Simulation summary

r2SCAN+rVV10 gives the etch step (*O)SiF3 + Cl2(g) → *OCl + SiClF3(g) (Cl2 breaking the last Si-O back bond; once the site has reacted with 3 HF) on bare α-quartz SiO2(0001), closed by siloxane bridges (1.44 nm² cell) (remark: charges from the smooth valence density) a transition-state Bader charge q of the reacting silicon atom of 3.21 e and a transition-state Bader charge q of the reacting oxygen atom of -1.23 e. r2SCAN+rVV10 predicts that the ligand transfer F* + AlCl(CH3)2 → Cl* + AlF(CH3)2, which hands Cl to a top Si atom (originally bonded to 3 N and 1 F) on (0001) surface of β-Si3N4 covered with 6.0 F/nm² and 6.0 NH/nm² (surface area of 1.50 nm² per cell) has a transition-state Bader charge of the reacting Si atom of 3.12 e, a transition-state Bader charge of the reacting F atom of -0.90 e, a transition-state Bader charge of the reacting Al atom of 2.43 e and a transition-state Bader charge of the reacting Cl atom of -0.79 e.